Computed values

[r2SCAN+rVV10] Pt(001) on BaSO4(001) (baryte structure): spacing = 2.24 Å
[r2SCAN+rVV10] Rh(111) on La2O3(0001) (A-type sesquioxide structure): spacing = 2.19 Å
[r2SCAN+rVV10] Pt(111)/rutile-type GeO2(100): spacing = 2.52 Å
[r2SCAN+rVV10] Au(111)/tetragonal zirconia-type ZrO2(001): spacing = 2.57 Å
[r2SCAN+rVV10] Ta(110) on BeO(11−20) (wurtzite structure): spacing = 2.08 Å
[r2SCAN+rVV10] Re(0001) on YF3(001) (β-YF3 structure): spacing = 2.24 Å
[r2SCAN+rVV10] Ni(111)/MoO3(100): spacing = 1.70 Å
[r2SCAN+rVV10] W(110)/TeO2(101): spacing = 1.57 Å